Formula  Symmetry  System  Theory  Remark  Mean electron mass [m_e]  experiment
PtZrS4  P3m1  -  LDA (VWN)  doubtful: the gap is so narrow that the bands may be inverted  0.56  -
HfTiO4 (hafnium titanate)  Pmc21  biaxially strained by +0.75% in the (100) plane  r2SCAN  -  1.62  -
NbTaLi2O6  P4/mmm  -  PBE  doubtful  0.42  -
Mg3GaAlO6  R3m  +1.5% uniaxial strain along [0001]  PBE  -  0.33  -
AlInGaScO6  Cm  uniaxial [010] strain of +1.6%, laterally clamped  PBE  -  0.34  -
P2O3 (diphosphorus trioxide)  Fd-3m  -  r2SCAN+D3(BJ)  -  2.72  -
B3 aluminum antimonide  -  fixed GaSb cell  PBEsol  doubtful  0.32  unstrained AlSb (zincblende, F-43m): electron mass = 0.29 m_e (conductivity)
rock-salt magnesium sulphide  -  applied [001]–[110] shear of +1.8%  PBE  doubtful  0.34  -
rock-salt rubidium bromide  -  biaxially strained by -1% in the (001) plane  PBE  -  0.37  -
MgCd2ZnTe4  Cm  +4.5% shear strain between [100] and [010]  GLLB-SC  -  0.12  -
NbTaLiRbO6  R3m  -  LDA  -  0.68  -
SnTiSr2O6  I4/m  fixed Sr2HfSnO6 cell  PBE  -  0.51  -
AlB5N3As3  C2  -  GFN1-xTB (tight binding)  -  0.42  -
KHF2 (potassium hydrogen fluoride)  I4/mcm  -  LDA  -  0.55  -
HfTi2SiO8  Pmm2  -  revTPSS  -  0.79  -
TaBiPb2O6  Amm2  applied [001]–[100] shear of +2.25%  rSCAN  -  0.56  -